Relaxed structures from a DFT study of Ir on Zr's site in ZrO2 (P21/c)

They can include metastable forms and reference structures, such as a clean host or a free molecule. Learned potentials proposed many of the starting structures, and made any amorphous part.

A periodic cell (IrO96Zr47, charge -2, net moment 1 μB), relaxed in HSE06:
144
Lattice="-4.2917 -10.4497 -5.2508 4.2917 -10.4497 5.2508 -11.1685 5.2249 5.2802" pbc="T T T"
Zr -3.402 -10.187 -3.738
O -4.969 -9.12 -2.689
O -4.509 -11.791 -2.483
O -4.491 -6.582 -2.502
O -2.605 -9.519 -1.851
O -2.615 -14.748 -1.841
O -7.781 -9.549 -1.81
O -2.614 -4.312 -1.826
Zr -6.063 -10.662 -1.497
Zr -6.071 -5.464 -1.533
Zr -3.811 -13.277 -1.091
Zr -8.977 -8.061 -1.079
Zr -3.82 -8.059 -1.086
O -2.104 -17.354 -0.761
O -7.256 -12.151 -0.763
O -2.118 -12.13 -0.769
O -12.411 -6.934 -0.76
O -7.261 -6.946 -0.775
O -2.115 -6.931 -0.777
O -5.373 -14.383 -0.119
O -0.234 -14.37 -0.121
O -10.533 -9.184 -0.1
O -5.391 -9.174 -0.091
O -0.217 -9.167 -0.123
O -10.507 -3.959 -0.11
O -5.398 -3.966 -0.117
O -0.241 -3.988 -0.099
O -0.127 -19.487 0.034
O -4.926 -11.706 0.145
O -4.928 -6.499 0.124
O -10.08 -6.499 0.157
O -3.042 -13.954 0.795
O -8.204 -8.732 0.814
O -3.06 -8.74 0.794
O -13.246 -3.586 0.79
O -8.198 -3.507 0.811
O -3.063 -3.542 0.813
Zr -1.304 -18.091 1.084
Zr -6.486 -12.834 1.118
Zr -1.327 -12.819 1.105
Zr -11.663 -7.6 1.128
Zr -6.494 -7.62 1.114
Zr -1.338 -7.622 1.107
Zr -11.642 -2.393 1.118
Zr -6.494 -2.388 1.12
Zr -1.369 -2.389 1.147
Zr -4.235 -15.449 1.537
Zr 0.913 -15.444 1.523
Zr -9.398 -5.001 1.544
Zr -4.247 -5.019 1.536
Zr 0.906 -5.008 1.529
Zr -4.239 0.232 1.534
Zr -9.411 -10.221 1.562
Zr -4.249 -10.224 1.552
Zr 0.958 -10.186 1.595
O -7.687 -6.122 1.846
O -2.535 -16.557 1.852
O -2.554 -11.356 1.855
O -7.693 -11.343 1.86
O -12.86 -6.141 1.882
O -2.54 -6.135 1.854
O -7.683 -0.899 1.852
O -2.568 -0.923 1.906
O -5.788 -14.319 2.514
O -0.662 -14.341 2.502
O -10.964 -9.076 2.532
O -5.815 -9.1 2.522
O -0.757 -9.115 2.481
O -10.95 -3.886 2.528
O -5.801 -3.884 2.503
O -0.665 -3.887 2.52
O -5.81 1.346 2.516
O -5.353 -6.573 2.739
O -5.339 -17.021 2.781
O -5.365 -11.786 2.772
O -0.22 -11.807 2.762
O -10.512 -11.727 2.799
O -0.203 -6.566 2.753
O -10.51 -6.548 2.781
O -10.506 -1.356 2.777
O -5.362 -1.342 2.774
O -8.58 -14.757 3.419
O -3.474 -14.773 3.438
O -3.495 -9.564 3.441
O -8.628 -9.532 3.436
O 1.568 -9.47 3.355
O -8.619 -4.322 3.427
O -3.477 -4.332 3.429
O -8.627 0.891 3.431
Zr -6.927 -15.897 3.74
Zr -1.765 -10.66 3.735
Zr -6.914 -5.449 3.738
Zr -1.763 -5.45 3.743
Zr -12.072 -10.659 3.772
Zr -6.94 -10.679 3.752
Zr -12.07 -5.435 3.761
Zr -12.071 -0.228 3.757
Zr -6.925 -0.221 3.752
Zr 0.502 -8.082 4.147
Zr -9.857 -13.325 4.173
Zr -4.671 -13.281 4.166
Zr 0.431 -13.31 4.163
Zr -4.679 -8.051 4.165
Zr -9.832 -8.039 4.185
Zr -9.818 -2.839 4.177
Zr -4.666 -2.83 4.158
Zr -9.851 2.382 4.182
O -2.968 -12.164 4.475
O -8.129 -12.149 4.496
O -2.961 -6.951 4.459
O -8.121 -6.934 4.479
O -8.113 -1.705 4.474
O 2.017 -12.108 4.614
O -6.234 -9.186 5.142
O -1.087 -9.181 5.141
O -6.223 -3.946 5.108
O -5.778 -6.482 5.322
O -10.932 -11.657 5.403
O -5.781 -11.721 5.395
O -0.659 -11.721 5.4
O -10.94 -6.49 5.409
O -0.662 -6.458 5.401
O -10.934 -1.281 5.405
O -5.779 -1.267 5.407
O -10.942 3.901 5.449
O -9.029 -3.514 6.04
O -3.872 -3.5 6.026
O -9.046 -8.762 6.054
O -3.912 -8.723 6.059
O 1.241 -8.727 6.072
O -9.051 1.687 6.057
Zr -7.319 -7.64 6.369
Zr -2.196 -7.601 6.367
Zr -7.335 -2.382 6.394
Zr -5.097 -10.229 6.797
Zr -5.099 -4.962 6.776
O -8.563 -11.37 7.13
O -8.521 -6.161 7.077
O -3.336 -6.081 7.074
O -8.558 -0.902 7.13
O -6.516 -3.756 7.697
O -6.664 -9.171 7.768
O -5.936 -6.622 7.85
Ir -7.623 -6.308 8.877

A periodic cell (IrO96Zr47, charge -3), relaxed in HSE06:
144
Lattice="-4.2917 -10.4497 -5.2508 4.2917 -10.4497 5.2508 -11.1685 5.2249 5.2802" pbc="T T T"
Zr -3.448 -10.222 -3.766
O -5.003 -9.109 -2.715
O -4.528 -11.756 -2.493
O -4.507 -6.595 -2.507
O -2.636 -9.547 -1.857
O -2.621 -14.749 -1.834
O -7.794 -9.562 -1.789
O -2.678 -4.44 -1.813
Zr -6.08 -10.687 -1.506
Zr -6.062 -5.449 -1.531
Zr -3.833 -13.266 -1.117
Zr -8.978 -8.062 -1.083
Zr -3.814 -8.071 -1.097
O -2.106 -17.393 -0.793
O -2.121 -12.138 -0.791
O -12.364 -6.973 -0.808
O -7.246 -6.957 -0.8
O -2.09 -6.982 -0.791
O -7.282 -12.159 -0.728
O -0.154 -19.419 -0.064
O -5.382 -14.394 -0.129
O -0.246 -14.369 -0.136
O -10.528 -9.19 -0.104
O -5.383 -9.183 -0.095
O -0.227 -9.173 -0.129
O -10.51 -3.965 -0.11
O -5.419 -3.977 -0.118
O -0.23 -3.977 -0.141
O -4.94 -11.719 0.139
O -4.917 -6.503 0.114
O -10.066 -6.496 0.15
O -3.062 -13.935 0.789
O -8.205 -8.716 0.824
O -3.044 -8.748 0.804
O -13.297 -3.553 0.784
O -8.209 -3.489 0.826
O -3.083 -3.533 0.793
Zr -1.394 -2.318 1.015
Zr -1.339 -18.064 1.111
Zr -6.519 -12.85 1.118
Zr -1.328 -12.826 1.087
Zr -11.677 -7.6 1.113
Zr -6.486 -7.617 1.102
Zr -1.305 -7.645 1.11
Zr -11.656 -2.408 1.118
Zr -6.486 -2.388 1.114
Zr 0.916 -15.451 1.506
Zr -4.241 -15.438 1.523
Zr -4.246 -10.233 1.542
Zr -9.402 -5.004 1.546
Zr -4.24 -5.016 1.522
Zr 0.903 -4.967 1.509
Zr -4.242 0.222 1.55
Zr 1.05 -10.286 1.624
Zr -9.413 -10.217 1.556
O -2.518 -16.509 1.82
O -2.538 -11.346 1.843
O -7.668 -6.09 1.808
O -2.521 -6.132 1.825
O -7.692 -0.889 1.834
O -7.693 -11.34 1.858
O -12.843 -6.119 1.861
O -2.688 -1.018 1.98
O -5.792 -14.322 2.514
O -0.668 -14.341 2.485
O -10.96 -9.068 2.525
O -5.81 -9.106 2.516
O -0.641 -9.104 2.533
O -10.96 -3.884 2.526
O -5.802 -3.89 2.501
O -0.649 -3.86 2.498
O -5.822 1.341 2.521
O -0.214 -11.817 2.746
O -5.345 -6.582 2.721
O -5.322 -17.024 2.765
O -5.359 -11.788 2.773
O -10.506 -11.707 2.792
O -0.195 -6.57 2.752
O -10.505 -6.543 2.777
O -10.507 -1.363 2.783
O -5.398 -1.352 2.775
O -8.588 -14.794 3.432
O -3.484 -14.777 3.439
O -8.64 -9.564 3.444
O -3.477 -9.564 3.429
O -3.478 -4.339 3.418
O -8.646 0.888 3.422
O -8.645 -4.349 3.463
O 1.61 -9.678 3.627
Zr -6.912 -15.908 3.728
Zr -6.925 -10.668 3.75
Zr -1.745 -10.667 3.729
Zr -6.913 -5.455 3.726
Zr -1.754 -5.444 3.714
Zr -6.942 -0.221 3.743
Zr -12.082 -10.655 3.765
Zr -12.08 -5.432 3.751
Zr -12.077 -0.234 3.757
Zr -9.811 -13.299 4.122
Zr 0.471 -13.326 4.14
Zr -9.874 2.433 4.103
Zr -4.672 -13.277 4.171
Zr -4.671 -8.053 4.158
Zr 0.484 -8.082 4.172
Zr -9.82 -8.039 4.177
Zr -4.677 -2.853 4.174
Zr -9.835 -2.843 4.197
O 2.201 -12.385 4.325
O -8.065 -7.011 4.384
O -2.947 -6.955 4.443
O -8.101 -12.165 4.469
O -2.959 -12.166 4.467
O -8.12 -1.724 4.468
Ir 3.143 -10.656 4.639
O -6.218 -9.193 5.138
O -1.108 -9.188 5.143
O -6.251 -3.956 5.109
O -5.769 -6.477 5.294
O -10.946 -11.658 5.401
O -5.784 -11.724 5.398
O -0.633 -11.726 5.382
O -10.943 -6.485 5.403
O -0.64 -6.473 5.378
O -10.938 -1.272 5.409
O -5.786 -1.266 5.403
O -10.769 3.879 5.423
O -3.899 -3.528 6.04
O -9.052 1.708 6.05
O -9.068 -8.744 6.067
O -3.91 -8.722 6.054
O -9.084 -3.456 6.135
O 1.154 -8.629 6.155
Zr -7.316 -7.589 6.378
Zr -2.195 -7.606 6.358
Zr -7.339 -2.371 6.393
Zr -5.114 -10.224 6.797
Zr -5.157 -5.035 6.822
O -8.507 -6.123 6.881
O -8.55 -11.369 7.099
O -3.321 -6.078 7.06
O -8.543 -0.865 7.117
O -6.501 -3.722 7.685
O -6.725 -9.165 7.77
O -5.96 -6.729 7.811

A periodic cell (IrO96Zr47, charge -4, net moment 1 μB), relaxed in HSE06:
144
Lattice="-4.2917 -10.4497 -5.2508 4.2917 -10.4497 5.2508 -11.1685 5.2249 5.2802" pbc="T T T"
Zr -3.41 -10.237 -3.767
O -4.979 -9.14 -2.694
O -4.489 -6.604 -2.515
O -4.509 -11.8 -2.423
O -2.621 -9.556 -1.852
O -2.609 -14.761 -1.829
O -7.787 -9.555 -1.794
O -2.654 -4.376 -1.801
Zr -6.072 -10.675 -1.48
Zr -6.039 -5.446 -1.539
Zr -3.812 -13.297 -1.069
Zr -8.966 -8.055 -1.078
Zr -3.813 -8.074 -1.099
O -2.09 -17.385 -0.786
O -7.271 -12.175 -0.762
O -2.117 -12.15 -0.778
O -12.38 -6.952 -0.779
O -7.244 -6.95 -0.788
O -2.105 -6.965 -0.804
O -2.177 -1.766 -0.497
O -0.251 -9.171 -0.182
O -5.382 -14.41 -0.109
O -0.245 -14.384 -0.137
O -10.521 -9.186 -0.112
O -5.399 -9.173 -0.088
O -10.502 -3.968 -0.116
O -0.251 -3.97 -0.095
O -5.397 -3.95 -0.132
O -0.132 -19.504 0.029
O -10.063 -6.498 0.148
O -4.917 -6.491 0.107
O -4.955 -11.722 0.16
O -3.056 -13.962 0.81
O -8.213 -8.71 0.838
O -3.069 -8.736 0.793
O -13.253 -3.593 0.793
O -8.21 -3.48 0.836
O -3.064 -3.544 0.86
Zr -1.293 -18.111 1.081
Zr -6.519 -12.866 1.121
Zr -1.343 -12.831 1.111
Zr -11.661 -7.613 1.109
Zr -6.494 -7.601 1.115
Zr -1.329 -7.634 1.094
Zr -11.652 -2.397 1.113
Zr -6.479 -2.386 1.116
Zr -1.287 -2.392 1.193
Zr -4.238 -15.474 1.544
Zr 0.917 -15.434 1.509
Zr -4.277 -10.225 1.544
Zr 0.997 -10.222 1.5
Zr -9.399 -5.003 1.541
Zr -4.24 -5.004 1.521
Zr 0.93 -5.001 1.513
Zr -4.228 0.218 1.538
Zr -9.412 -10.241 1.554
O -2.53 -16.564 1.839
O -2.615 -11.356 1.818
O -7.686 -11.342 1.843
O -7.66 -6.063 1.802
O -2.523 -6.14 1.838
O -7.681 -0.877 1.837
O -12.82 -6.131 1.869
O -2.551 -0.912 1.928
O -0.663 -14.365 2.466
O -5.784 -14.327 2.521
O -10.956 -9.077 2.52
O -5.848 -9.103 2.529
O -0.728 -9.117 2.462
O -10.952 -3.88 2.507
O -5.805 -3.888 2.506
O -0.637 -3.914 2.546
O -5.799 1.346 2.502
O -5.352 -6.583 2.716
O -0.185 -6.585 2.744
O -5.317 -17.028 2.774
O -5.378 -11.795 2.785
O -0.389 -11.829 2.756
O -10.51 -11.723 2.793
O -10.493 -6.551 2.77
O -10.51 -1.345 2.772
O -5.366 -1.348 2.77
O 1.632 -9.513 3.323
O -8.596 -14.798 3.439
O -3.472 -14.783 3.448
O -8.665 -9.617 3.449
O -3.517 -9.56 3.419
O -3.479 -4.36 3.445
O -8.637 0.913 3.436
O -8.658 -4.361 3.475
Zr -6.924 -15.902 3.725
Zr -1.796 -10.656 3.715
Zr -1.757 -5.474 3.734
Zr -12.075 -5.446 3.743
Zr -6.943 -0.209 3.735
Zr -12.065 -10.666 3.77
Zr -6.937 -10.685 3.763
Zr -6.933 -5.466 3.759
Zr -12.074 -0.207 3.758
Zr 0.519 -8.114 4.112
Zr -9.864 -13.341 4.17
Zr -4.672 -13.28 4.173
Zr 0.513 -13.244 4.155
Zr -9.816 -8.06 4.155
Zr -4.702 -8.047 4.161
Zr -4.679 -2.861 4.171
Zr -9.834 -2.818 4.163
Zr -9.906 2.478 4.154
O -8.032 -7.096 4.291
O -2.941 -6.983 4.434
O -8.103 -1.717 4.437
O -8.116 -12.186 4.474
O -2.977 -12.16 4.481
O -1.072 -9.189 5.117
O -6.249 -3.939 5.109
O -6.217 -9.207 5.161
O -5.724 -6.477 5.271
O -10.927 -11.67 5.4
O -5.786 -11.727 5.403
O -0.639 -11.712 5.4
O -10.934 -6.51 5.397
O -0.635 -6.483 5.383
O -10.952 -1.254 5.388
O -5.79 -1.269 5.403
O -10.819 3.815 5.575
O -9.066 -8.739 6.034
O -3.897 -8.728 6.049
O -3.902 -3.521 6.044
O 1.249 -8.746 6.051
O -9.162 -3.335 6.078
O -9.028 1.676 6.058
Zr -2.195 -7.607 6.349
Zr -7.337 -7.571 6.365
Zr -7.346 -2.395 6.386
O -8.175 -5.707 6.455
Zr -5.115 -10.202 6.817
Zr -5.171 -5.036 6.82
O -3.287 -6.056 7.043
O -8.554 -11.358 7.106
O -8.529 -0.868 7.112
O -6.505 -3.721 7.704
O -6.706 -9.165 7.807
O -5.827 -6.729 7.811
Ir -8.571 -6.319 8.333
